Computed values

Calculations on monoclinic ordered Ge<sub>1.5</sub>Si<sub>1.5</sub>N<sub>4</sub> [Pm] (+1% [100] uniaxial strain, lateral dimensions fixed) with DFT (PBE) yield an E<sub>strained</sub> − E<sub>unstrained</sub> of 1.120 meV atom⁻¹ and a stress along the uniaxial loading direction (positive for tension) of 3.297 GPa.

With PET-OMat-S (machine-learned potential), we obtain for rhombohedral AgCrS<sub>2</sub> [R3m] (biaxially strained by -1.5% in the (0001) plane) an E<sub>strained</sub> − E<sub>unstrained</sub> of 2.906 meV atom⁻¹ and an average in-plane normal stress (+ tensile, − compressive) of -1.716 GPa.

Calculations on α-Mg (-2.4% (11-20) biaxial strain, out-of-plane dimension fixed) with EAM (force field) yield a min. optical phonon freq. at Γ (imag. as negative) of 111.7 cm-1.

With TPSS, we obtain for tetragonal ordered Ta<sub>0.8</sub>Nb<sub>0.2</sub>C [I4/mmm] (remark: doubtful: it includes the strain energy of another functional's geometry) an E<sub>f</sub> of -0.69 eV/atom.